## AlCl3 adsorbed on GaN(0001), with H on three in four of the top Ga atoms, coverage 0.95 per nm², intact
HSE06-D3//r2SCAN+rVV10 results
remark: not checked against measurements; partly dissociated, with a bond stretched by over 18%; the slab has an unscreened polarization field; a bond of the surface opens
adsorption energy using one-half the total energy of free Al<sub>2</sub>Cl<sub>6</sub> as the zero: -1.86 eV

## 2×1 reconstruction of the clean Si(001) surface, reaction GaCl(g) → GaCl* (adsorption of a growth species), 2.36 nm² surface cell
RPBE//r2SCAN+rVV10 results
remark: not checked against measurements
adsorption energy E<sub>ads</sub> (negative if bound): -0.80 eV

## AlMe2Cl adsorbed on Ru(0001), with a quarter layer of O in hcp hollows (2×2), coverage 0.99 per nm², intact
vdW-DF2 results
remark: not checked against measurements
E<sub>ad</sub> with ½ E([AlMe2Cl]2) as the gas-phase reference: -1.23 eV

## AlMe2Cl adsorbed on bare NiSi(010), in the setting Pnma, whose b is the shortest axis, coverage 0.89 × 10¹⁴ cm⁻², molecular state
vdW-DF2 results
remark: not checked against measurements; the thin slab distorts; the surface is metastable, as it has a lower form; at best metastable, as a reacted form is lower in r2SCAN+rVV10
E<sub>ad</sub> with ½ E([AlMe2Cl]2) as the gas-phase reference: -0.11 eV

## one N2 molecule on free-standing monolayer h-BN with a ten-atom hole (two fused rings) whose 8 rim atoms each carry one H, the relaxed defect's two sides differ, and one is called the upper
rev-vdW-DF2 on r2SCAN+rVV10 geometries results
remark: r2SCAN+rVV10 missed its lab check on the few such cases measured
adsorption energy (in its physisorption well on the upper side, negative if bound): -0.110 eV
adsorption energy (in its physisorption well on the way out below, negative if bound): -0.130 eV

## AlMe2Cl adsorbed on β-Si3N4(0001) with 6.0 NH2 and 6.0 NH per nm², coverage 0.67 × 10¹⁴ cm⁻², molecular state
ωB97M-V//r2SCAN+rVV10 results
remark: not checked against measurements
E<sub>ad</sub> with ½ E([AlMe2Cl]2) as the gas-phase reference: -1.06 eV

## AlCl3 adsorbed on bare Ni(100), coverage 1.04 per nm², intact
rev-vdW-DF2 results
remark: the same calculation in r2SCAN+rVV10 missed its lab check; at best metastable, as a reacted form is lower in r2SCAN+rVV10
adsorption energy using one-half the total energy of free Al<sub>2</sub>Cl<sub>6</sub> as the zero: -1.54 eV

## AlCl3 adsorbed on hydroxylated α-Al2O3(0001), with 5.1 terminal OH and 5.1 bridging OH per nm², coverage 0.73 per nm², intact
rev-vdW-DF2//r2SCAN+rVV10 results
remark: not checked against measurements; a bond of the surface opens
adsorption energy using one-half the total energy of free Al<sub>2</sub>Cl<sub>6</sub> as the zero: -1.74 eV

## clean AlN(0001) surface with aluminum adatoms in a (2×2) arrangement, reaction GaH(g) → GaH* (adsorption of a growth species), 1.00 nm² surface cell
ωB97M-V//r2SCAN+rVV10 results
remark: not checked against measurements; includes a rearrangement of the surface
adsorption energy E<sub>ads</sub> (negative if bound): -2.81 eV

## Me2AlCl on bare Ti(0001), coverage 0.84 × 10¹⁴ cm⁻², molecular state
rev-vdW-DF2 results
remark: the same calculation in r2SCAN+rVV10 missed its lab check; the program warned about an electronic state; at best metastable, as a reacted form is lower in r2SCAN+rVV10
E<sub>ad</sub> with ½ E([AlMe2Cl]2) as the gas-phase reference: -1.72 eV

## one Kr atom on free-standing monolayer h-BN with a triangular nine-atom hole (six B and three N) whose 9 rim atoms each carry one H
rev-vdW-DF2 on r2SCAN+rVV10 geometries results
remark: r2SCAN+rVV10 missed its lab check on the few such cases measured
adsorption energy E<sub>ads</sub> in the physisorbed state (negative when bound): -0.150 eV

## AlCl3 adsorbed on α-quartz SiO2(10-10) with 7.6 vicinal silanols per nm², coverage 0.76 × 10¹⁴ cm⁻², molecular state
HSE06-D3//r2SCAN+rVV10 results
remark: the same calculation in r2SCAN+rVV10 missed its lab check
adsorption energy using one-half the total energy of free Al<sub>2</sub>Cl<sub>6</sub> as the zero: -1.11 eV

## atomic hydrogen adsorbed on the silicon-terminated (011) surface of IrSi, axes b < a < c, 1.3 H atoms/nm², most stable site
BEEF-vdW on rescaled rev-vdW-DF2 geometries results
remark: the same calculation in rev-vdW-DF2 missed its lab check on pure metals
adsorption energy of H relative to ½ H<sub>2</sub>(g) (negative = exothermic): -0.24 eV

## slab of GaP(001)-2×2 with an adlayer of H atoms, reaction P2(g) → P2* (adsorption of a growth species), one H on each dimer, 1.18 nm² cell
r2SCAN+rVV10 results
remark: not checked against measurements
adsorption energy (negative if bound): -0.53 eV

## AlMe3 adsorbed on bare bixbyite Y2O3(111), coverage 0.52 × 10¹⁴ cm⁻², molecular state
RPBE-D3//r2SCAN+rVV10 results
remark: not checked against measurements
adsorption energy with respect to half a free trimethylaluminium dimer: -2.05 eV

## AlCl3 adsorbed on fluorinated hexagonal La2O3(0001), with 15.0 F per nm², coverage 0.83 × 10¹⁴ cm⁻², molecular state
r2SCAN+rVV10 results
remark: not checked against measurements; one of several forms of this termination; the surface is metastable, as it has a lower form; a bond of the surface opens
adsorption energy using one-half the total energy of free Al<sub>2</sub>Cl<sub>6</sub> as the zero: -1.87 eV

## clean (111)B surface of GaAs with 2×2 reconstruction, reaction GaCH3(g) → GaCH3* (adsorption of a growth species), 1.66 nm² surface cell
HSE06-D3(BJ)//r2SCAN+rVV10 results
remark: not checked against measurements; a bond of the slab itself opens
adsorption energy E<sub>ads</sub> (negative if bound): -2.14 eV

## atomic oxygen adsorbed on the silicon-terminated (110) surface of Mo<sub>3</sub>Si, most favorable site, 1.5 O atoms nm⁻²
r2SCAN+rVV10 on rescaled rev-vdW-DF2 geometries results
remark: the same calculation in rev-vdW-DF2 missed its lab check on pure metals
binding energy of O on the surface with respect to gaseous H<sub>2</sub>O − H<sub>2</sub> (negative when exothermic): -0.64 eV

## one O2 molecule on free-standing monolayer 1H-WSe2 with two Se vacancies, one in each face and as close as they can be
r2SCAN+rVV10 results
remark: r2SCAN+rVV10 missed its lab check on the few such cases measured; the molecule can also react with the sheet
adsorption energy E<sub>ads</sub> in the physisorbed state (negative when bound): -0.173 eV

## H-covered InN(0001), reaction GaCl(g) → GaCl* (adsorption of a growth species), H on three top atoms in four, 1.30 nm² cell
HSE06-D3(BJ)//r2SCAN+rVV10 results
remark: not checked against measurements
adsorption energy E<sub>ads</sub> (negative if bound): -1.58 eV

## clean NiO(100) with adsorbed AlCl3, molecular adsorption, coverage 0.73 nm⁻²
r2SCAN+rVV10 results
remark: not checked against measurements; no Hubbard U
adsorption energy using one-half the total energy of free Al<sub>2</sub>Cl<sub>6</sub> as the zero: -2.38 eV

## AlMe2Cl adsorbed on fluorinated bixbyite In2O3(111), with 10.1 F per nm², coverage 0.56 × 10¹⁴ cm⁻², molecular state
RPBE-D3//r2SCAN+rVV10 results
remark: not checked against measurements; one of several forms of this termination; a bond of the surface opens
E<sub>ad</sub> with ½ E([AlMe2Cl]2) as the gas-phase reference: -1.33 eV

## AlMe2Cl adsorbed on amorphous HfO2 with 6.7 F per nm², coverage 0.84 × 10¹⁴ cm⁻², molecular state
rev-vdW-DF2//r2SCAN+rVV10 results
remark: not checked against measurements; one small patch, and a learned potential made the glass; the surface is metastable, as it has a lower form
E<sub>ad</sub> with ½ E([AlMe2Cl]2) as the gas-phase reference: -1.04 eV

## amorphous Ta2O5 bearing 4.7 OH per nm², with adsorbed AlCl3, molecular adsorption, coverage 0.79 nm⁻²
HSE06-D3//r2SCAN+rVV10 results
remark: not checked against measurements; partly dissociated, with a bond stretched by over 18%; one small patch, and a learned potential made the glass; the surface is metastable, as it has a lower form
adsorption energy using one-half the total energy of free Al<sub>2</sub>Cl<sub>6</sub> as the zero: -2.09 eV

## one Kr atom on free-standing graphene with a six-atom hole (one ring) whose 6 rim atoms each carry one H
RPBE-D3(0) on r2SCAN+rVV10 geometries results
remark: r2SCAN+rVV10 missed its lab check on the few such cases measured
adsorption energy E<sub>ads</sub> in the physisorbed state (negative when bound): -0.145 eV

## AlMe3 adsorbed on hydroxylated anatase TiO2(001), with 4.7 terminal OH per nm², coverage 0.78 per nm², intact
r2SCAN+rVV10 results
remark: not checked against measurements; the real surface's reconstruction is left out; at best metastable, as a reacted form is lower in r2SCAN+rVV10
adsorption energy with respect to half a free trimethylaluminium dimer: -0.81 eV

## atomic B on the Rh(111) surface, 1.8 B atoms/nm², most stable site
rev-vdW-DF2 results
remark: this method missed its lab check on pure metals
energy change on dissociating gaseous BH<sub>3</sub> into one B adatom and 3/2 H<sub>2</sub>(g) (negative if energy is released): -1.31 eV

## atomic N adsorbate on the IrAl (110) facet terminated by both Al and Ir, most favorable site, 2.0 N atoms nm⁻²
BEEF-vdW on rescaled rev-vdW-DF2 geometries results
remark: the same calculation in rev-vdW-DF2 missed its lab check on pure metals
energy change on dissociating gaseous NH<sub>3</sub> into one N adatom and 3/2 H<sub>2</sub>(g) (negative if energy is released): 1.22 eV

## AlCl3 on Ge(100)-(2×1) bearing an OH–H pair on every dimer in the same-side (non-alternating) arrangement along the row, molecular adsorption, coverage 0.78 nm⁻²
RPBE-D3//r2SCAN+rVV10 results
remark: not checked against measurements
adsorption energy using one-half the total energy of free Al<sub>2</sub>Cl<sub>6</sub> as the zero: -1.46 eV

## individual Ar atom on a defect-free, free-standing trigonal prismatic (1H) WS<sub>2</sub> monolayer
RPBE-D3(0) on r2SCAN+rVV10 geometries results
remark: r2SCAN+rVV10 missed its lab check on the few such cases measured
adsorption energy E<sub>ads</sub> in the physisorbed state (negative when bound): -0.109 eV

## atomic H on the stepped Ir(211) surface, most favorable site, 1.4 H atoms nm⁻²
rev-vdW-DF2 results
remark: this method missed its lab check on pure metals
adsorption energy of H relative to ½ H<sub>2</sub>(g) (negative = exothermic): -0.76 eV

## AlMe2Cl adsorbed on a free monolayer of MoS2, coverage 0.72 × 10¹⁴ cm⁻², molecular state
HSE06-D3//r2SCAN+rVV10 results
remark: not checked against measurements
E<sub>ad</sub> with ½ E([AlMe2Cl]2) as the gas-phase reference: -0.14 eV